Within DFT-LDA, a neutral missing cadmium atom (V_Cd) (site 4 of 5) in ordered Cd0.5Zn0.5S0.2Te0.8 [P1, #1] (40-atom cell, μi = μi(pure element)) is found to have an energy of formation of 1.97 eV. Within PET-MAD-S 1.6 (machine-learned potential), neutral fluorine at an interstitial site (F_i) in TaWS2Se2 [P3m1, #156] (24-atom cell, μi = μi(pure element)) (remark: doubtful: it includes the strain energy of another functional's geometry) is found to have an energy of formation of -1.32 eV. Ruthenium-site manganese (Mn_Ru) in RuNiSi4 [P4/mmm, #123] (substituted fraction x = 1/4) was studied in r2SCAN meta-GGA, where its electronic DOS in a window of about ±0.4 eV centered on the Fermi energy equals 0.344 states/eV per atom, its electron spin polarization in an energy window around EF equals -9.93 %, its total spin magnetic moment of the cell equals 1.815 Bohr magnetons and its maximum spin magnetic moment on a single atom equals 1.895 Bohr magnetons. A freestanding sheet of ordered W0.5Mo0.5O3 [Pmc2_1, #26] (2L) was studied in HSE06@PBE (remark: doubtful), where its ionization potential (IP) equals 9.96 eV.